Formula, Symmetry, System, Theory, Remark, Result
gas-phase reaction GeMe3(SiH3) → GeMe2(SiH3) + Me, -, -, a collision-limit estimate on r2SCAN-D4//PBE0-D3(BJ), not checked against measurements, log10 of the upper-bound first-order rate constant (s⁻¹) in the high-pressure limit at 200 °C -13.8; log10 of the upper-bound first-order rate constant (s⁻¹) in the high-pressure limit at 300 °C -8.1; log10 of the upper-bound first-order rate constant (s⁻¹) in the high-pressure limit at 400 °C -4.1
H segregated to the coincidence interface between Ru(0001) and N-terminated TaN(0001) in the WC structure, -, "areal solute density 1/1.01 nm⁻², commensurate 16:13 surface cells, θ = 13.9°, ε(TaN) = 2.2%, 2.2%", PBEsol, "the same calculation in r2SCAN missed its lab check; an idealized interface, with no sites tried inside the TaN; the fracture surfaces are metastable", "Rice-Wang change in work of separation per solute atom, solute on the Ru fracture surface (negative if embrittling) -0.92 eV"
amorphous indium gallium zinc oxide with an atomic ratio of In:Ga:Zn = 2:1:1, -, "O atom (bonded to 2 In, 1 Ga and 1 Zn; 3.01 Å from the defect) at interstitial H (charge +1; as a hydroxyl; nearest metals In at 2.5 Å, Ga at 2.7 Å, In at 2.7 Å, In at 2.8 Å and In at 3.1 Å)", r²SCAN, "not checked against measurements; a learned potential made the glass; without the cell's charged background, about 0.2 eV higher per unit of positive charge; with the core hole its sign may differ", initial-state O 1s core-level binding energy shift relative to the O average in the defect-free film 0.38 eV; initial-state ΔBE(O 1s) vs. the same atom without the defect 0.08 eV
oxygen vacancy (V_O) close to the interface between amorphous Al2O3 and amorphous In3GaZn2O8, -, "6.7 Å into the amorphous In3GaZn2O8 from interface 2, total charge +1, reaction: H in the O vacancy → the vacancy + H on a nearby anion", r2SCAN + harmonic transition-state theory, one path at one site in one model; only H's modes are counted; no tunnelling; not checked against measurements, "forward-rate isotope ratio, H over D, at T = 125 °C 2.2; forward-rate isotope ratio, H over D, at T = 400 °C 1.7"
"hydroxylated monoclinic HfO2(-111), with 2.3 terminal OH and 2.3 bridging OH per nm²", -, "C atom (bonded to 2 H, C and Ga, and to Hf of the surface) of intact adsorbed GaEt3, coverage 0.76 per nm²", r2SCAN ΔSCF on r2SCAN+rVV10 geometries, not checked against measurements, "core-level C 1s binding-energy shift (relative to C bonded to 2 H, C and Ga in gaseous GaEt3) -1.20 eV; initial-state part of the C 1s shift (relative to C bonded to 2 H, C and Ga in gaseous GaEt3) 0.06 eV; final-state (screening) part of the C 1s shift (relative to C bonded to 2 H, C and Ga in gaseous GaEt3) -1.26 eV"
the gas-phase reaction SiMe3(NHiPr) → SiHMe3 + HN=CMe2, -, -, transition-state theory on ωB97M(2)//PBE0-D3(BJ), not checked against measurements, log10 of the HPL rate constant k∞ in s⁻¹ at 200 °C -22.9; log10 of the HPL rate constant k∞ in s⁻¹ at 300 °C -16.6; log10 of the HPL rate constant k∞ in s⁻¹ at 400 °C -12.3
zinc monoxide, -, "substitutional P impurity at the Zn site, lowest-energy structure taken separately for each charge", HSE06, not checked against measurements, "ΔE_form at ε_vol = -1.5% (hydrostatic), q = +3, E_F at VBM 155 meV; ΔE_form at ε_vol = +1.5% (hydrostatic), q = +3, E_F at VBM -165 meV; formation energy at -2% (001) biaxial strain relative to the unstrained crystal, charge state +3, Fermi level at the valence band maximum 279 meV; formation energy at +2% (001) biaxial strain relative to the unstrained crystal, charge state +3, Fermi level at the valence band maximum -356 meV; change in defect formation energy at -1% strain under uniaxial stress along [100], charge state +3, Fermi level at the VBM 93 meV; change in defect formation energy at +1% strain under uniaxial stress along [100], charge state +3, Fermi level at the VBM 1 meV"
substitutional N on the O site in amorphous In-Ga-O (In:Ga = 1:5), -, "site: O, original bonds: O–Ga 1.83 Å, O–Ga 1.85 Å, O–In 2.13 Å", HSE06, "a learned potential made the glass; not checked against measurements, and a related check on crystals missed; a single hole may be bound too weakly; one site in one model", correlation energy U 0.69 eV
monoclinic (P21/c) ZrO2 with Ti on 12.5% of the cation sites, -, "stress-free, one quasi-random Zr28Ti4O64 cell", PBEsol, -, "⟨ε^S⟩, static relative permittivity 22.9; smallest principal component of the clamped static dielectric tensor 17.8; middle principal static relative permittivity at fixed strain 24.2; largest principal static dielectric constant at fixed strain 26.6"
clean W(110), -, "reaction Mo(C6H6)2 → C12H11Mo* + H* (by C-H scission) at a full inhibitor layer of bis(dimethylamino)dimethylsilane (bound by SiMe2(NMe2)2 → SiC4H12N* + C2H6N*; 1.3 per nm²), 1.48 nm² periodic slab, gas held at 10 Pa", transition-state theory on optB88-vdW//r2SCAN+rVV10, "not checked against measurements; a structure isn't fully relaxed; assumes that the H is carried off; the inhibitors move aside, over an unknown barrier; with estimated vibrations", "log10 of the net rate per site in s⁻¹ at 150 °C, for this reaction in the absence of competing ones -3.5; log10 of the net rate per site in s⁻¹ at 250 °C, for this reaction in the absence of competing ones -2.9; log10 of the net rate per site in s⁻¹ at 350 °C, for this reaction in the absence of competing ones -2.5"
amorphous InGaO_x (In/Ga = 1/2), -, "Ga atom (bonded to 5 O at 1.85 to 2.03 Å), defect-free quenched configuration #2", LAK on r2SCAN geometries, "such values missed their lab check; a learned potential made the glass; the sign means little, as η is near 1", ⁷¹Ga quadrupole coupling C_Q (eQV_zz/h) 9.3 MHz
pair of neutral Ne and Re atoms in vacuum, -, "pair energy minus the sum of the isolated-atom energies, lowest state found", scalar-relativistic r2SCAN, "not checked against measurements; lacks spin-orbit coupling, which matters here", pair potential V(r) at r = 2.6 Å 0.261 eV; pair potential V(r) at r = 2.8 Å 0.146 eV; pair potential V(r) at r = 3 Å 0.080 eV; pair potential V(r) at r = 3.25 Å 0.035 eV
a free-standing (001) film of 6 cation layers cut from θ (C2/m) Al2O3, -, "indexed on a 11.8 × 2.9 × 5.6 Å cell, 2×1 cell, with 2 × (O replaced by NH) on each face per 34 Å² cell", one-shot HSE06 on r2SCAN+rVV10 orbitals and geometries, not checked against measurements; sensitive to the arrangement of H, IP − IP_bare (each from the bulk valence band edge and averaged over both faces) -1.28 eV
reaction Ta(N(CH3)2)2(NH2)* → Ta(N(CH3)2)2(NH)* + H* on N-terminated ε-TaN(10-11), -, -, rev-vdW-DF2, this method missed its lab check, E_a from the adsorbed reactant 0.84 eV
GaAl7N8, Cm, "Ni on Ga's site, an ordered alloy", r²SCAN, -, "Ni site-projected magnetic moment inside the PAW augmentation sphere, defect charge +1 1.32 Bohr magnetons; Ni site-projected magnetic moment inside the PAW augmentation sphere, defect charge 0 1.78 Bohr magnetons; Ni site-projected magnetic moment inside the PAW augmentation sphere, defect charge -1 1.56 Bohr magnetons; Ni site-projected magnetic moment inside the PAW augmentation sphere, defect charge -2 0.95 Bohr magnetons"
a-Si3N4 slab terminated by NH2 (4.3 nm⁻²) and NH (4.3 nm⁻²), -, "reaction [C2H2N3]* + MoCl5 → Cl* + [C2H2N3]MoCl4 at a full inhibitor layer of 1,2,4-triazole (bound by triazole + NH2* → C2H2N3* + NH3; 3.4 per nm²), less one molecule per cell,, 1.16 nm² periodic slab, gas held at 10 Pa", transition-state theory on HSE06-D3(BJ)//r2SCAN+rVV10, not checked against measurements; its edge-sharing tetrahedra may be unusually reactive; one patch of a glass that a learned potential made; the slab has a lower form; with estimated vibrations, decadic logarithm of the rate coefficient in s⁻¹ for reaction out of the adsorbed state at 400 °C -2.2